Computed values

crystal  symmetry  functional  shear modulus [GPa]  modulus of elasticity [GPa]
VGaMgO4  P4122, #91  r2SCAN+U  95  244
Cu$_{2}$InO$_{4}$ (copper indium oxide)  I4$_{1}$/a  r2SCAN  69  183
CeCoGe$_{3}$ (cerium cobalt germanide)  I4mm  r2SCAN  56  141
Y$_{4}$ThN$_{5}$ (yttrium thorium nitride)  I4/m  r2SCAN  114  280
La-Cu-Zn compound La$_{2}$Cu$_{5}$Zn$_{12}$  R$\bar{3}$m  r2SCAN+rVV10  52  133
Ti-Mn-Au compound Ti$_{3}$Mn$_{2}$Au  P4/mmm  r2SCAN  45  115
Ru$_{3}$Si (ruthenium silicide)  P4/mmm  PBEsol  184  460
NbGeAs  P4/nmm  PBEsol  93  232
Sc$_{2}$Mo$_{2}$C$_{3}$ (scandium molybdenum carbide)  C2/m  r2SCAN  118  286
ordered VW$_{0.5}$Mo$_{0.5}$  Fm$\bar{3}$m  r2SCAN  63  175
TiGa3  Pm-3m  r2SCAN  29  79
LaFeIrSi$_{2}$ (lanthanum iron iridium silicide)  I$\bar{4}$m2  r2SCAN  72  179
Mg-Rh compound Mg$_{5}$Rh$_{2}$  P6$_{3}$/mmc  r2SCAN  34  89
orthorhombic Ca2Si  Pnma  r2SCAN+rVV10  25  61
ordered Hf$_{0.75}$Zr$_{0.25}$N  P6$_{3}$/mmc  r2SCAN  174  430
CaAg  Cmcm  r2SCAN  15  40